Q: What does r²SCAN give for Cu2AlBS4 in I-4, No. 82?
A: The enthalpy of formation is -0.70 eV/atom.

Task: estimate the r²SCAN+rVV10 with independent particles and r²SCAN+rVV10's gap, at long wavelengths result for MgIn2N2 in R-3m, No. 166 (gap: own, wavelength: 276, thickness: 500).
Answer: index of refraction n(λ → ∞) at the independent-particle level 3.06 and static birefringence Δn (IPA) 0.517

Q: What does r²SCAN give for stannite Cu2ZnSiTe4?
A: The λ (r2SCAN, 0.1 holes/atom) is 0.29, the logarithmic average frequency of the Eliashberg function α²F(ω) from r2SCAN with 0.1 doped holes per atom is 10.1 meV, the superconducting critical temperature T_c at a hole doping of 0.1 per atom (anisotropic theory, r2SCAN) is 0.0 K and the superconducting T_c at 0.1 holes/atom (r2SCAN) is 0.0 K.

Q: What does PBEsol, harmonic give for sulvanite-type copper tantalum telluride (element: Te)?
A: The lowest non-acoustic phonon frequency at Γ using the PBEsol functional (negative values denote imaginary modes) is 62 cm^-1, the highest Γ-point phonon frequency without LO-TO splitting (PBEsol) is 225 cm^-1, the minimum phonon wavenumber over wave vectors that double the unit cell (DFT-PBEsol, negative when imaginary) is 35 cm^-1, the most negative phonon frequency (PBEsol, 0 if no imaginary modes) is 0 cm^-1, the PBEsol highest phonon frequency ω_max is 226 cm^-1 and the average phonon frequency (PBEsol) is 132 cm^-1.